Computed values

Compound & Symmetry & System & Theory & Remark & Result \\
\hline
wurtzite-phase ZnO(10-10) carrying 3.0 terminal OH/nm², 3.0 bridging OH/nm² and 3.0 H2O/nm² & - & reaction O-H* + ZnEt2 → O-ZnEt* + C2H6 (first ligand exchange), 1.34 nm² cell & rev-vdW-DF2//r²SCAN+rVV10 & r2SCAN+rVV10 missed its lab check on barriers & activation barrier from the adsorbed state 0.57 eV; apparent activation energy (TS relative to the separated reactants) 0.01 eV; energy barrier of the reverse surface reaction, from adsorbed products 1.51 eV; max(E_j − E_i) over all states i and later states j of the reaction path, including the desorbed state 0.57 eV \\
bare TiN (100) substrate & - & N atom (in C9H24N3Zr; bonded to 2 C and Zr) of the adsorbed product of the step Zr(NEtMe)4 → Zr(NEtMe)3* + NEtMe*, coverage 0.86 per nm² & r²SCAN on r²SCAN+rVV10 geometries & the product may have lower forms & ground-state QTAIM charge of N -1.30 e \\
zinc-blende GaP & F-43m & Hf on Ga's site, net spin 0 μB at charge +1 and 1 μB at charge 0 & r²SCAN & such values missed their lab check & PL FWHM (0 K, electron capture, initial charge +1) 0.11 eV; FWHM at 0 K of the luminescence from hole capture by a centre of charge 0 0.11 eV \\
monoclinic HfO2 & P21/c, No. 14 & defect pair of the O vacancy and a N-on-O substitution (VO–NO), on the O site with 3 Hf neighbours at a mean 2.08 Å and the O site with 3 Hf neighbours at a mean 2.08 Å, net spin 0 μB at charge +3 and 1 μB at charge +2, in a metastable form at charge +2 & DD-r²SCAN & one charge is never the lowest (negative U); from an extrapolated curve; such barriers missed their lab check, and real ones can be far lower & height of the crossing point above the initial-state minimum in the configuration coordinate diagram, electron capture at q = +3 0.40 eV \\